First-principles data

PBEsol (partly with r²SCAN force constants) + T-matrix gives an As_Si center in 4H-silicon carbide (4H phase, silicon k position, net charge +1 on the defect) (remark: not checked against measurements; the defect's scattering is probably a little low; a charged defect's resonance can depend on the cell's size) a lowest frequency of resonant phonon scattering, identified from phase shifts, sharp or broad of 7.0 THz.